Computed values

compound & symmetry & case & theory & result & observed \\
\hline
InN & F-43m & - & optB86b-vdW & shear modulus (Hill average) 49.86 GPa; Young's modulus (Hill average) 132.4 GPa; elastic constant C11 162.9 GPa; elastic constant C12 110.1 GPa; elastic constant C44 76.21 GPa; Poisson's ratio (Hill average) 0.327 & - \\
CuYOS & Pmm2, No. 25 & - & MACE-MPA-0 (machine-learned potential) & shear modulus (Hill average) 32.44 GPa; Young's modulus (Hill average) 87.06 GPa & - \\
AlN & - & - & DFT (PBEsol) & shear modulus (Hill average) 119.8 GPa; Young's modulus (Hill average) 300.2 GPa; elastic constant C11 381.3 GPa; elastic constant C12 137.7 GPa; elastic constant C13 107.5 GPa & shear modulus 128 GPa (isotropic average), Young's modulus 350 GPa (hexagonal, ceramic), C11 410 GPa, C12 148.5 GPa (single crystal, ultrasonic pulse-echo), C13 99 GPa \\
BiTlS2 & P6_3/mmc, No. 194 & fixed TlInS2 cell & SevenNet-0 (machine-learned potential) & shear modulus (Hill average) 16.55 GPa; Young's modulus (Hill average) 45.69 GPa; elastic constant C11 73.60 GPa; elastic constant C12 53.31 GPa; elastic constant C13 56.89 GPa; elastic constant C33 98.82 GPa & - \\
Al2Ga4PAs5 & P3m1, No. 156 & - & GFN1-xTB (tight binding) & shear modulus (Hill average) 30.02 GPa; Young's modulus (Hill average) 77.37 GPa; elastic constant C11 108.3 GPa; elastic constant C12 45.87 GPa; elastic constant C13 29.69 GPa; elastic constant C33 121.7 GPa & - \\
TaLi2SbO6 & R3, No. 146 & - & vdW-DF-cx & shear modulus (Hill average) 97.53 GPa; Young's modulus (Hill average) 235.1 GPa; elastic constant C11 243.0 GPa; elastic constant C12 48.83 GPa; elastic constant C13 89.33 GPa & - \\
Zr2LaKO6 & Fm-3m, No. 225 & - & DFT (PBE) & shear modulus (Hill average) 85.53 GPa; Young's modulus (Hill average) 217.4 GPa; elastic constant C11 318.9 GPa; elastic constant C12 77.59 GPa; elastic constant C44 67.76 GPa & - \\
cubic MgNaF3 & - & - & r2SCAN meta-GGA & shear modulus (Hill average) 48.33 GPa; Young's modulus (Hill average) 120.5 GPa; energy relative to the Pnma structure 50.52 meV/atom; Poisson's ratio (Hill average) 0.246; longitudinal speed of sound in a polycrystal 6.981 km/s & MgNaF3 (orthorhombic perovskite): shear modulus 46.7 GPa (298 K, isotropic average) \\
WNb3Ti2N6 & P3m1, No. 156 & - & SevenNet-l3i5 (machine-learned potential) & shear modulus (Hill average) 32.97 GPa; Young's modulus (Hill average) 94.57 GPa; elastic constant C11 309.7 GPa; elastic constant C12 182.9 GPa; elastic constant C13 221.8 GPa; elastic constant C33 276.6 GPa & - \\
Ga5N4As & R3m, No. 160 & - & GFN1-xTB (tight binding) & shear modulus (Hill average) 37.88 GPa; Young's modulus (Hill average) 98.37 GPa; elastic constant C11 138.5 GPa; elastic constant C12 53.47 GPa; elastic constant C13 47.42 GPa; elastic constant C33 158.8 GPa & - \\
Cs2Ge2Br3I3 & Pmmm & - & PET-OMat-S (machine-learned potential) & shear modulus (Hill average) 10.55 GPa; Young's modulus (Hill average) 27.00 GPa & - \\
ordered In0.5GaAl0.5O3 & R3, No. 146 & - & MACE-MPA-0 (machine-learned potential) & shear modulus (Hill average) 84.92 GPa; Young's modulus (Hill average) 220.7 GPa; elastic constant C11 334.8 GPa; elastic constant C12 148.6 GPa; elastic constant C13 103.7 GPa; elastic constant C33 284.6 GPa & - \\